DFT results

InGaSc2O6 (space group Cm) was studied in PBE, where its m_h* (harmonic average over directions) equals 4.180 m_e.

Within PBE, ScGaO3 (space group R3c) is found to have an atomic volume of 11.1 Å³ per atom.

Al4PAs3 (space group Pmm2) was studied in PBEsol, where its formation energy per atom equals -0.48 eV per atom.

La3In (space group Fm-3m) was studied in r2SCAN+rVV10, where its density of states within about 0.4 eV of the Fermi energy equals 1.639 states/eV per atom.

A two-dimensional structure of Sb2SeTe2 (space group R3m) (3L) was studied in PBE+D3(BJ), where its average nearest-neighbour interatomic distance equals 2.962 Å, its distance between the outermost atomic planes equals 26.80 Å and its mean interlayer d-spacing equals 9.779 Å.

Within PBE, Hg substituting for Ga in A15 V3Ga (space group Pm-3n) (12.5% Hg) (remark: doubtful) is found to have a total spin moment m_s of the cell of 0.006 μB.

In experiments on TiC (Fm-3m), the mean surface energy is 1.19 J/m² (polycrystal). Within vdW-DF-C09, the (001) surface of rock-salt TiC (6.4 Å thick film) (remark: doubtful: it includes the strain energy of another functional's geometry) is found to have a surface energy per unit area of 2.29 J m⁻².

A neutral W antisite on the Ge site in WMoGeSi3 (space group P4mm) (24-atom cell, chemical potentials of the pure elements) was studied in PET-OMat-S (machine-learned potential), where its formation enthalpy equals 2.03 eV.

Within PBEsol, a neutral O vacancy defect (next to 1 Hf, 3 O and 2 Ti) in Hf2ZrTiO8 (space group Pm) (periodic cell with 24 atoms) is found to have a mean radial shift ⟨Δr⟩ of the defect's first neighbours (negative if inward) of -0.032 Å and a maximum host-atom displacement Δr_max of 0.157 Å.

Within optB88-vdW, BiSbSeTe2 (space group Pm) is found to have a calculated HOMO-LUMO energy gap ΔE_HL of 0.188 eV.

The (110) surface of FeRu (space group P4/mmm) (5.4 Å thick film) was studied in RPBE (remark: doubtful), where its density of states within about 0.2 eV of the Fermi energy equals 2.132 states/eV per atom.

The (110) surface of chalcopyrite CuInSe2 (space group I-42d) (6.2 Å thick film) was studied in LDA (remark: doubtful: it includes the strain energy of another functional's geometry), where its surface energy per unit area equals 0.48 J m⁻².

Within PBE, a neutral As vacancy defect (site 2 of 3) in In4GaP2As3 (space group Cm) (periodic cell with 30 atoms) is found to have a mean radial shift ⟨Δr⟩ of the defect's first neighbours (negative if inward) of -0.121 Å and a maximum host-atom displacement Δr_max of 0.847 Å.

Within PBEsol, a neutral Sc antisite on the Ga site (site 1 of 6) in ScAlGa6O12 (space group P1) (periodic cell with 40 atoms) is found to have a calculated maximum gap around the Fermi energy of 2.685 eV and a calculated HOMO-LUMO energy gap ΔE_HL of 2.685 eV.

Within PBE+rVV10L, a two-dimensional structure of 1T-TiSe2 (thickness 1 layer) is found to have a workfunction of 5.31 eV.

A Sn-on-In substitution (site 1 of 5) in In5AlN6 (space group P3m1) (site fraction 1/15) was studied in PBE (remark: doubtful), where its substitutional energy equals 0.13 eV.